Simulation summary

Calculations on AlGaIn2As4 (R3m) with PBE+D3(BJ) yield a formation energy of -0.2 eV/atom. With MACE-MPA-0 (machine-learned potential), we obtain for ScIrSi3 (I4mm) a formation energy of -0.6 eV/atom. Calculations on In3Cu5O4 (Cm) with DFT-PBEsol (remark: doubtful) yield a formation energy of -0.5 eV/atom. Calculations on SnCSi6 (R3m) with SCAN (remark: doubtful: it includes the strain energy of another functional's geometry) yield a formation energy of 0.3 eV/atom. With DFT-PBE, we obtain for Ni4Nb5As4 (I4/m) a formation energy of -0.5 eV/atom. Calculations on ordered CrS0.5Se0.5 (P4mm) with DFT (LDA) yield a formation energy of -0.5 eV/atom. Calculations on ordered W0.25Mo0.75O3 (Pm) with DFT (LDA) (remark: doubtful: it includes the strain energy of another functional's geometry) yield a formation energy of -2.3 eV/atom. Calculations on NaZnBO3 (C2/c) with LAK (remark: doubtful: it includes the strain energy of another functional's geometry) yield a formation energy of -2.2 eV/atom. Calculations on Zn3CaO4 (P3m1) with DFT-PBEsol yield a formation energy of -1.8 eV/atom. With PBE+U, we obtain for HgP2Cr2O8 (Fddd) a formation energy of -2.2 eV/atom. Calculations on Al2YLaO6 (I-42m) with SevenNet-0+D3(BJ) (machine-learned potential) yield a formation energy of -3.4 eV/atom. Calculations on V2Ta2CaO11 (R-3m) with PBE+U yield a formation energy of -3.0 eV/atom. With DFT-PBE, we obtain for ordered Cd0.5Zn0.5Se (P3m1) a formation energy of -0.6 eV/atom. With DFT-PBE, we obtain for NbW3GeSi7 (I4mm) a formation energy of -0.3 eV/atom. Calculations on WTeReO9 (P3m1) with DFT-PBEsol yield a formation energy of -1.5 eV/atom. Calculations on SbGaN2 (P3m1) with DFT-PBEsol (remark: doubtful: it includes the strain energy of another functional's geometry) yield a formation energy of 0.2 eV/atom. Calculations on ZrSi3CGe3 (R3m) with DFT-r2SCAN yield a formation energy of 0.2 eV/atom. With DFT-PBEsol, we obtain for Sn3Na (Pm-3m) a formation energy of -0.2 eV/atom. With SevenNet-l3i5 (machine-learned potential), we obtain for LiBSiS4 (I-4) a formation energy of -0.7 eV/atom. With DFT (LDA), we obtain for Ti2B (Fd-3m) a formation energy of -0.3 eV/atom. With DFT-PBEsol, we obtain for FeLaS3 (Pm-3m) a formation energy of -1.1 eV/atom. With revPBE, we obtain for a sheet of Bi2InSb3S9 (remark: doubtful: it includes the strain energy of another functional's geometry) a formation energy of -0.3 eV/atom. Calculations on RuCo2Ni (P-6m2) with WC (remark: doubtful: it includes the strain energy of another functional's geometry) yield a formation energy of 0.1 eV/atom. Calculations on Rb2TaNbS6 (Fm-3m) with DFT-PBE yield a formation energy of -1.0 eV/atom.